Simulation summary

## LiMg2Pt (space group Fm-3m), (110) surface, 9.0 Å film
WC results
remark: doubtful: it includes the strain energy of another functional's geometry
surface energy: 1.07 J/m²

## copper indium sulfide (space group P3m1), (11-20) facet, 5.9 Å thick
SCAN results
remark: doubtful: it includes the strain energy of another functional's geometry
surface energy: 0.42 J/m²

## tetragonal LaC2 (space group I4/mmm), (110) surface, 13.8 Å film
optB88-vdW results
remark: doubtful: it includes the strain energy of another functional's geometry
surface energy: 0.86 J/m²

## theta-Al2Cu (space group I4/mcm), (101) surface, 7.5 Å film
GGA-PBEsol results
surface energy: 1.28 J/m²

## TlYGe (space group Cmcm), (010) facet, 15.5 Å thick
PET-OMat-S (machine-learned potential) results
surface energy: 0.90 J/m²

## Ta2VC3 (space group I4/mmm), (110) surface, 6.5 Å film
PET-OMat-S (machine-learned potential) results
surface energy: 1.21 J/m²

## beta-stannous fluoride, (001) facet, 8.2 Å thick
GGA-PBEsol results
remark: doubtful: the cells may differ in a second way, such as a distortion that only some of them made, so their differences needn't come from the stated change
surface energy: 0.11 J/m²

## tungsten carbide (space group P6_3/mmc), (10-10) facet, 12.6 Å thick
DFT-LDA results
remark: doubtful: it includes the strain energy of another functional's geometry
surface energy: 2.93 J/m²
experiment: WC (P-6m2): mean surface energy = 2.8 J/m²

## ordered Sc0.5Al0.5N (space group P3m1), (11-20) facet, 5.0 Å thick
GGA-PBEsol results
surface energy: 1.74 J/m²

## NiCoSi2 (space group P2_1), (100) facet, 13.2 Å thick
r2SCAN meta-GGA results
surface energy: 1.93 J/m²

## MnLi2O2 (space group P-3m1), (0001) facet, 5.2 Å thick
PBEsol+U results
remark: doubtful: it includes the strain energy of another functional's geometry
surface energy: 0.59 J/m²

## sinoite (disilicon dinitride oxide), (110) facet, 9.4 Å thick
GGA-PBEsol results
surface energy: 1.95 J/m²

## NbTaO5 (space group Cm), (010) facet, 7.7 Å thick
vdW-DF-C09 results
remark: doubtful: it includes the strain energy of another functional's geometry
surface energy: 0.90 J/m²

## ilmenite-type LiTaO3 (space group R-3), (0001) surface, 19.3 Å film
GGA-PBEsol results
remark: doubtful: it includes the strain energy of another functional's geometry
surface energy: 0.25 J/m²

## 211 MAX phase AlNb2C, (10-10) facet, 8.0 Å thick
MACE-MPA-0 (machine-learned potential) results
surface energy: 2.53 J/m²

## Al3NiPtTi (space group Amm2), (010) facet, 7.8 Å thick
r2SCAN meta-GGA results
remark: doubtful: it includes the strain energy of another functional's geometry
surface energy: 1.81 J/m²

## Ag7Ca2 (space group Cmcm), (001) facet, 7.1 Å thick
GGA-PBE results
surface energy: 0.72 J/m²

## TaVC2 (space group R-3m), (11-20) facet, 7.7 Å thick
PET-MAD-S 1.6 (machine-learned potential) results
surface energy: 3.56 J/m²

## RhSb3 (space group Im-3), (110) surface, 9.8 Å film
r2SCAN meta-GGA results
surface energy: 1.02 J/m²

## MoGeSi (space group I4mm), (110) facet, 9.1 Å thick
GGA-PBE results
remark: doubtful: it includes the strain energy of another functional's geometry
surface energy: 1.90 J/m²

## HfSnO4 (space group Cmmm), (100) surface, 10.2 Å film
GGA-PBEsol results
surface energy: 1.12 J/m²

## W2TaCN2 (space group Amm2), (010) facet, 8.8 Å thick
MACE-MPA-0 (machine-learned potential) results
surface energy: 2.23 J/m²

## Al2Ti4CN (space group P-3m1), (10-10) facet, 7.8 Å thick
GGA-PBE results
remark: doubtful: it includes the strain energy of another functional's geometry
surface energy: 2.54 J/m²

## In5P2AsSb2 (space group R3m), (11-20) facet, 4.4 Å thick
MACE-MPA-0 (machine-learned potential) results
surface energy: 0.35 J/m²

## Si2CGe (space group P3m1), (11-20) facet, 7.0 Å thick
DFT-LDA results
remark: doubtful: it includes the strain energy of another functional's geometry
surface energy: 0.73 J/m²

## wurtzite ZnS (space group P63mc), (10-10) surface, 13.3 Å film
Stillinger-Weber (force field) results
surface energy: 1.03 J/m²

## NbTiSr2O6 (space group I4/m), (100) facet, 11.3 Å thick
SevenNet-l3i5 (machine-learned potential) results
surface energy: 0.99 J/m²

## boron nitride (space group F-43m), (110) facet, 6.4 Å thick
GGA-PBE results
surface energy: 2.80 J/m²

## RuMnP2 (space group Pmn2_1), (100) facet, 4.4 Å thick
MACE-MPA-0 (machine-learned potential) results
surface energy: 1.55 J/m²

## Ca2Ge2Se3Te3 (space group Cm), (010) facet, 7.2 Å thick
PW91 results
remark: doubtful: it includes the strain energy of another functional's geometry
surface energy: 0.19 J/m²

## CdAg3 (space group Pnnm), (100) facet, 10.0 Å thick
optB86b-vdW results
remark: doubtful: it includes the strain energy of another functional's geometry
surface energy: 1.06 J/m²

## AlNiRuTi (space group P4mm), (110) facet, 4.3 Å thick
DFT-LDA results
remark: doubtful: it includes the strain energy of another functional's geometry
surface energy: 2.22 J/m²